DFT results

When a (170)-oriented surface of TbNiIn2 (space group Cmcm) (no spin) is calculated with r2SCAN+rVV10, the E_surf is 1.36 J m⁻².

When a (110)-oriented surface of CaIn2Bi (space group P4/mmm) is calculated with r2SCAN+rVV10, the work function is 3.86 eV.

We ran DD-RSH-CAM with spin-orbit coupling on YMoN2 (space group P-1) and found that its calculated bandgap is 0.48 eV.

We ran Boltzmann equation in r2SCAN on Cu2GaBS4 (space group I-42m) (temperature: 300) and found that its orientationally averaged κ_lat at room temperature from r2SCAN is 8.26 W/(m K), its smallest eigenvalue of the κL tensor at room temperature (r2SCAN-BTE) is 6.71 W/(m K), its κph anisotropy ratio (max/min, 300 K, r2SCAN-BTE) is 1.35, its average phonon linewidth-to-frequency ratio at room temperature from the Boltzmann transport equation with r2SCAN is 1.75 % and its Wigner coherence term as a fraction of the total lattice thermal conductivity at room temperature (r2SCAN, Boltzmann transport) is 1.91 %.